DFT results

Crystal, System, Theory, Remark, Result
5-layer stack of WS2 in AbA BcB AbA BaB CbC stacking, "sites lettered from the bottom, anions in capitals", rev-vdW-DF2 with spin-orbit coupling, not checked against measurements, change in average atomic-site electrostatic potential from layer 1 to layer 2 (numbered from the bottom up) -50.8 mV; change in average atomic-site electrostatic potential from layer 2 to layer 3 (numbered from the bottom up) 59.1 mV; change in average atomic-site electrostatic potential from layer 3 to layer 4 (numbered from the bottom up) 0.7 mV; change in average atomic-site electrostatic potential from layer 4 to layer 5 (numbered from the bottom up) 51.9 mV
5-layer WSe₂ slab with the stacking sequence AbA-CaC-AcA-CaC-AbA, "sites lettered from the bottom, anions in capitals", rev-vdW-DF2, not checked against measurements, change in average atomic-site electrostatic potential from layer 1 to layer 2 (numbered from the bottom up) 61.1 mV; change in average atomic-site electrostatic potential from layer 2 to layer 3 (numbered from the bottom up) 0.7 mV; change in average atomic-site electrostatic potential from layer 3 to layer 4 (numbered from the bottom up) -0.7 mV; change in average atomic-site electrostatic potential from layer 4 to layer 5 (numbered from the bottom up) -61.1 mV
a 4-layer stack of BN in Ab Bc Cb Ba stacking, "sites lettered from the bottom, anions in capitals", rev-vdW-DF2, not checked against measurements, change in average atomic-site electrostatic potential from layer 1 to layer 2 (numbered from the bottom up) 160.8 mV; change in average atomic-site electrostatic potential from layer 2 to layer 3 (numbered from the bottom up) 6.6 mV; change in average atomic-site electrostatic potential from layer 3 to layer 4 (numbered from the bottom up) 105.0 mV
5-layer MoS₂ slab with the stacking sequence AbA-BaB-AcA-BaB-AbA, "sites lettered from the bottom, anions in capitals", HSE06 on r2SCAN+rVV10 geometries, not checked against measurements, change in average atomic-site electrostatic potential from layer 1 to layer 2 (numbered from the bottom up) 6.8 mV; change in average atomic-site electrostatic potential from layer 2 to layer 3 (numbered from the bottom up) -49.6 mV; change in average atomic-site electrostatic potential from layer 3 to layer 4 (numbered from the bottom up) 49.6 mV; change in average atomic-site electrostatic potential from layer 4 to layer 5 (numbered from the bottom up) -6.7 mV